{"compound": "gaseous La(OEt)3", "system": "name: triethoxolanthanum", "method": "ωB97M-V//ωB97X-D3(BJ)", "weight of La-centered 6s orbitals in the relaxed anion's excess-electron orbital [%]": 47, "weight of La-centered 5d orbitals in the relaxed anion's excess-electron orbital [%]": 16, "portion of the geometry-optimised anion's extra-electron orbital falling outside the shells occupied in the free atoms [%]": 34, "RMS radius of the excess-electron orbital in the relaxed anion [Å]": 3.2}